First-principles data

compound  space group  system  theory  remark  E_vac − E_VBM [eV]
SnTiO4(1 0 0) slab  I-4m2, tetragonal  t_film = 5.8 Å  HSE03  -  7.30
wurtzite MgTe  P63mc  (10-10) surface, 15.8 Å film  GGA-PBEsol  -  5.88
LuLaNa2S4(0 1 0) slab  C2/m, monoclinic  t_film = 6.1 Å  GGA-PBE  -  4.49
ordered PbTe0.5S0.5(11-20) slab  R-3m, rhombohedral  t_film = 4.4 Å  GGA-PBEsol  -  4.84
ordered GeTe0.75S0.25  -  2D sheet  GGA-PBE  -  4.34
BiSbTe3  P2/m, monoclinic  2D sheet, 1-layer  PBEsol+D3(BJ)  -  5.16
Ga3PAs2(0 1 0) slab  Imm2, orthorhombic  t_film = 5.9 Å  PBE+D3  -  5.15
ordered Hf0.5Zr0.5O2(0 1 0) slab  Pc, monoclinic  t_film = 10.6 Å  GGA-PBE  -  7.05
ordered Ga0.8Al0.2As(1 0 0) slab  I-4, tetragonal  t_film = 13.6 Å  GGA-PBEsol  -  4.37
NiPtHf2Ge2(11-20) slab  R3m, rhombohedral  t_film = 8.4 Å  GGA-PBE  -  4.08
PbSnSe2  -  2D sheet  SCAN  doubtful  4.19
Al2O3(11-20) slab  R-3, rhombohedral  t_film = 4.8 Å  PBE0@PBE  -  8.73
TiZrPb2O6(0 1 0) slab  Amm2, orthorhombic  t_film = 4.0 Å  GGA-PBEsol  -  5.00
InGaSe2  Cm  sheet, 1 layer  HSE06@PBE  doubtful  5.61
Cs2SnF6  P-3m1  (11-20) surface, 12.6 Å film  GGA-PBEsol  -  7.94
VNbO5(0 1 0) slab  Cm, monoclinic  t_film = 7.4 Å  r²SCAN+D3(BJ)-ATM  -  7.31